compound  space group  system  theory  remark  enthalpy of formation [eV per atom]
monoclinic TiSn4S8Se2  C2/m  -  rev-vdW-DF2  -  -0.62
Fe5Ga3  Cmmm  -  DFT-LDA  doubtful: it includes the strain energy of another functional's geometry  -0.13
CdTa2O6  C2/m  -  HSE06 hybrid DFT  -  -2.59
trigonal ordered PtSe1.75Te0.25  P3m1  -  r2SCAN+D3(BJ)  -  -0.43
rhombohedral MgSn3S4  R-3m  -  SevenNet-l3i5 (machine-learned potential)  -  -0.62
rhombohedral ScCuSO  R3m  -  DFT (PBEsol)  -  -1.76
tetragonal Na2MgSnS4  I-42m  -  DFT-LDA  -  -1.05
hexagonal KTaO2  P63/mmc  -  DFT (PBEsol)  -  -2.19
tetragonal Sc5Ru4In  P4/mmm  -  r2SCAN meta-GGA  -  -0.63
triclinic ScAgSn2Se4  P-1  chemically ordered, P-1  PET-OMat-S (machine-learned potential)  -  -0.72
orthorhombic ordered GaP0.2As0.6Sb0.2  Imm2  -  PET-OMAD-S (machine-learned potential)  -  -0.27
tetragonal Ta5Nb4  I4/mmm  -  r2SCAN meta-GGA  -  0.00
tetragonal ZrGe2  I4/mmm  -  DFT (PBEsol)  -  -0.44
Sc2LiGa2  P4/mbm  -  DFT (PBEsol)  -  -0.47
orthorhombic PbSnHgTe3  Imm2  -  DFT (PBEsol)  -  -0.22
orthorhombic LaScPtPdZn4  Amm2  -  PET-OMat-S (machine-learned potential)  -  -0.60
trigonal IrCu2Te6  P-31m  -  r2SCAN-L  doubtful: it includes the strain energy of another functional's geometry  -0.10
SnMoSe4  I41md  -  mBEEF  doubtful: it includes the strain energy of another functional's geometry  -0.13
Na2SrSnSe4  I-42m  -  rMS-RPBEl  -  -1.09
trigonal ordered Al0.5Ga0.5N  P3m1  P3m1-type order, 38% pairs of dissimilar atoms  r2SCAN meta-GGA  -  -1.18
monoclinic CrRu2  C2/m  -  r2SCAN meta-GGA  -  0.16
orthorhombic Ga5P3Se3  Pmm2  -  BEEF-vdW  -  -0.50
SnGeO4  I-4m2  -  r2SCAN meta-GGA  -  -1.70
tetragonal Ba5Sn  P4/mmm  -  optPBE-vdW  -  -0.22